Simulation summary

formula & symmetry & system & experiment & theory & remark & result \\
\hline
monoclinic gallium aluminum selenide GaAlSe3 & Cc & - & - & DFT-PBEsol & doubtful & average high-frequency dielectric constant 7.192; long-wavelength index of refraction (isotropic average) 2.682 \\
tetragonal LiKSSe4 & I-4 & - & - & DFT-r2SCAN & doubtful & average high-frequency dielectric constant 5.566; long-wavelength index of refraction (isotropic average) 2.359 \\
monoclinic ZnCdAs2O7 & Cc & - & - & DFT-PBEsol & - & average high-frequency dielectric constant 3.893; long-wavelength index of refraction (isotropic average) 1.973 \\
tetragonal Sr2Ca2SbBiO & I4mm & -2% uniaxial strain along [001] & - & DFT-PBEsol & doubtful & average high-frequency dielectric constant 9.629; long-wavelength index of refraction (isotropic average) 3.103 \\
monoclinic In3GaTeSe3 & Pm & - & - & EV93 & - & average high-frequency dielectric constant 10.63; long-wavelength index of refraction (isotropic average) 3.261 \\
monoclinic zinc bismuth iodide Zn3BiI3 & Pm & - & - & r²SCAN+D3(BJ)-ATM & doubtful & average high-frequency dielectric constant 6.500; long-wavelength index of refraction (isotropic average) 2.549 \\
rhombohedral sodium lithium aluminum oxide NaLiAl2O4 & R-3m & 1 + 1 superlattice & - & DFT-PBEsol & - & average high-frequency dielectric constant 3.039; κ_L (⊥ c, 300 K) 23.32 W m⁻¹ K⁻¹; c-axis κ_lat at 300 K 6.449 W m⁻¹ K⁻¹; long-wavelength index of refraction (isotropic average) 1.743; birefringence n_∥ − n_⊥ relative to the optic axis -0.058 \\
Sn4Se3S & Cm & - & - & DFT-PBEsol & doubtful & average high-frequency dielectric constant 10.92; long-wavelength index of refraction (isotropic average) 3.305 \\
monoclinic Sb2SeSTe & Cc & - & - & DFT-PBEsol & doubtful & average high-frequency dielectric constant 19.27; long-wavelength index of refraction (isotropic average) 4.390 \\
triclinic Mg2Au4Se3S5 & P1 & - & - & DFT-PBEsol & doubtful & average high-frequency dielectric constant 14.85; long-wavelength index of refraction (isotropic average) 3.853 \\
monoclinic calcium magnesium sulfide CaMg2S3 & C2/m & - & - & DFT-PBEsol & - & average high-frequency dielectric constant 5.495; long-wavelength index of refraction (isotropic average) 2.344 \\
rhombohedral LuScB2O6 & R-3 & on the lattice of LuAlB2O6 & - & DFT-PBEsol & - & average high-frequency dielectric constant 3.802; long-wavelength index of refraction (isotropic average) 1.950; birefringence n_∥ − n_⊥ relative to the optic axis -0.088 \\
MgCd3S3Se & Pm & - & - & DFT-PBEsol & doubtful & average high-frequency dielectric constant 5.882; long-wavelength index of refraction (isotropic average) 2.425 \\
chalcopyrite copper aluminium diselenide & I-42d & -2% biaxial strain in the (100) plane & unstrained CuAlSe2 (I-42d): electronic permittivity = 6.3 (298 K, from refractive index squared); unstrained CuAlSe2 (chalcopyrite, I-42d): refractive index = 2.6 & DFT-PBEsol & doubtful & average high-frequency dielectric constant 8.316; long-wavelength index of refraction (isotropic average) 2.884 \\
Rb2SeCl4IBr & I4mm & - & - & r²SCAN+D3(BJ)-ATM & - & average high-frequency dielectric constant 3.837; long-wavelength index of refraction (isotropic average) 1.959; birefringence n_∥ − n_⊥ relative to the optic axis 0.226 \\
tetragonal silver zinc gallium sulfide AgZn2GaS4 & I-42m & - & - & DFT-r2SCAN & - & average high-frequency dielectric constant 5.850; long-wavelength index of refraction (isotropic average) 2.419; birefringence n_∥ − n_⊥ relative to the optic axis -0.020 \\